Calculated properties

| compound | space group | system | method | result |
|---|---|---|---|---|
| Y8CN3 | R-3m | neutral Y interstitial, 48-atom cell | PBEsol | electronic DOS in a window of about ±0.4 eV centered on the Fermi energy 0.745 states/eV per atom |
| ordered InP0.875As0.125 | Pmmm | neutral P vacancy (VP) (site 3 of 4), supercell size: 32 atoms | r2SCAN+SOC | electronic DOS in a window of about ±0.4 eV centered on the Fermi energy 0.323 states/eV per atom |
| Ti2V13W12 | I4/mmm | small pair separation | TM | electronic DOS in a window of about ±0.4 eV centered on the Fermi energy 1.097 states/eV per atom |
| V2W5C2N5 | P3m1 | substitutional Mo on the W site (Mo_W) (site 4 of 5), 6.67% Mo doping | r2SCAN+SOC | electronic DOS in a window of about ±0.4 eV centered on the Fermi energy 0.321 states/eV per atom |
| Ca2Ag | I4/mmm | substitutional Au on the Ag site (AuAg), substituted fraction x = 1/9 | r2SCAN+SOC | electronic DOS in a window of about ±0.4 eV centered on the Fermi energy 0.782 states/eV per atom |
| inverse Heusler Fe2CoGe | - | - | r2SCAN | electronic DOS in a window of about ±0.4 eV centered on the Fermi energy 0.621 states/eV per atom; degree of spin polarisation around EF -32.93 %; largest single-site spin moment (m_max) 2.850 Bohr magnetons |
| In3GeO6 | Cmc2_1 | - | r2SCAN | electronic DOS in a window of about ±0.4 eV centered on the Fermi energy 0.107 states/eV per atom |
| AgAl | C2/m | - | r2SCAN | electronic DOS in a window of about ±0.4 eV centered on the Fermi energy 0.245 states/eV per atom |